{"compound": "TmRu", "space_group": "Pm-3m", "system": "(210) surface", "method": "r2SCAN", "surface energy per unit area [J/m2]": 2.01}
{"compound": "SnSbSe2S2", "space_group": "P-3m1, trigonal", "method": "r²SCAN+rVV10", "mean atomic volume [Å³ per atom]": 24.9}
{"compound": "GaFe2", "space_group": "P6_222, hexagonal", "method": "r2SCAN", "mass density [g/cm^3]": 8.01, "formation energy ΔEcp relative to the most competing phases [meV per atom]": 38, "cohesive energy (E_coh) [eV per atom]": 4.14, "N(EF) [per eV per atom]": 0.29}
{"compound": "CrTlO4Cl", "space_group": "P4/n, tetragonal", "method": "r²SCAN+U", "mean atomic volume [Å³ per atom]": 17.8}